Simulation summary

tantalum heminitride (Ta₂N) [#164], isolated 0.44 nm thick (10-10) slab, [1-210] transport at 300 K, 5-atomic-layer slab with two Ta-terminated surfaces, each cleaved 0.89 Å above the underlying Ta layer by r2SCAN (remark: not checked against measurements) => Sharvin conductance per unit width with E_F shifted by -0.2 eV 8.36 G₀/nm, Sharvin conductance per unit width with E_F shifted by -0.1 eV 7.64 G₀/nm, Sharvin conductance per unit width with E_F shifted by +0.1 eV 6.08 G₀/nm, Sharvin conductance per unit width with E_F shifted by +0.2 eV 5.07 G₀/nm
hafnium mononitride (HfN) [#225], isolated 0.39 nm thick (111) slab, 3 atomic layers thick, Hf-terminated top and bottom, current in the [1-21] direction at 300 K by RPBE on rescaled r2SCAN geometries (remark: not checked against measurements) => Sharvin conductance per unit width with E_F shifted by -0.2 eV 7.38 G₀/nm, Sharvin conductance per unit width with E_F shifted by -0.1 eV 6.43 G₀/nm, Sharvin conductance per unit width with E_F shifted by +0.1 eV 5.19 G₀/nm, Sharvin conductance per unit width with E_F shifted by +0.2 eV 5.59 G₀/nm
copper dialuminide (CuAl₂) [#140], isolated 3.11 nm thick (110) slab, atomic layers: 29, termination: Al on both faces, as-cut spacing to next Al layer: 1.35 Å, adsorbate: ordered N on top face, coverage: 4.9 atoms/nm², temperature: 300 K, transport direction: [1-1-1] by PBEsol on rescaled r2SCAN geometries (remark: not checked against measurements) => Sharvin conductance per unit width with E_F shifted by -0.2 eV 24.5 G₀/nm, Sharvin conductance per unit width with E_F shifted by -0.1 eV 23.5 G₀/nm, Sharvin conductance per unit width with E_F shifted by +0.1 eV 24.2 G₀/nm, Sharvin conductance per unit width with E_F shifted by +0.2 eV 24.6 G₀/nm
Al₃Hf [#139], isolated 0.81 nm thick (101) slab, D0₂₂ phase, N = 9 layers, Al-terminated both sides, cut at 0.90 Å above the next Al layer, 300 K, j ∥ [1-1-1] by r2SCAN (remark: not checked against measurements; partly reconstructed from the ideal cut) => ballistic conductance divided by width (G_b/W) 3.00 G₀/nm, specific ballistic conductance G_b/A 0.288 ×10¹⁵ S/m², ratio of ballistic conductance per cross-sectional area to that of the bulk 0.595, relative conductivity σ/σ_bulk (constant-τ approximation, same τ for both) 0.468
VSi2 [P6222], free-standing 1.07 nm thick (10-11) film, 23 atomic layers, both faces Si-terminated and cut 0.60 Å above the next Si layer, 300 K, current along [11-2-3] by r2SCAN (remark: not checked against measurements; magnetic here, unlike the bulk, perhaps spuriously; functionals differ widely on its moments) => ballistic conductance divided by width (G_b/W) 3.29 G₀/nm, specific ballistic conductance G_b/A 0.237 ×10¹⁵ S/m², ratio of ballistic conductance per cross-sectional area to that of the bulk 0.540, relative conductivity σ/σ_bulk (constant-τ approximation, same τ for both) 0.272, ratio of majority-spin to total ballistic conductance 44 %
rhodium aluminide (RhAl) [#221], isolated 5.05 nm thick (110) slab, at 300 K, for charge transport in the [001] direction in a slab of 24 atomic planes by RPBE on rescaled r2SCAN geometries (remark: not checked against measurements) => ballistic conductance divided by width (G_b/W) 31.7 G₀/nm, specific ballistic conductance G_b/A 0.479 ×10¹⁵ S/m², ratio of ballistic conductance per cross-sectional area to that of the bulk 1.00, relative conductivity σ/σ_bulk (constant-τ approximation, same τ for both) 0.870
tantalum monocarbide (TaC) [#225], isolated 1.16 nm thick (111) slab, 9 atomic layers thick, Ta-terminated top and bottom, current in the [10-1] direction at 300 K by r2SCAN (remark: not checked against measurements) => ballistic conductance divided by width (G_b/W) 6.59 G₀/nm, specific ballistic conductance G_b/A 0.440 ×10¹⁵ S/m², ratio of ballistic conductance per cross-sectional area to that of the bulk 0.410, relative conductivity σ/σ_bulk (constant-τ approximation, same τ for both) 0.173
nickel (Ni) [#225], isolated 2.2 nm thick (111) slab, at 300 K, for charge transport in the [1-21] direction in a slab of 11 atomic planes by RPBE on rescaled PBEsol geometries (remark: not checked against measurements) => ballistic conductance divided by width (G_b/W) 42.3 G₀/nm, specific ballistic conductance G_b/A 1.45 ×10¹⁵ S/m², ratio of ballistic conductance per cross-sectional area to that of the bulk 0.838, relative conductivity σ/σ_bulk (constant-τ approximation, same τ for both) 0.838, ratio of majority-spin to total ballistic conductance 32 %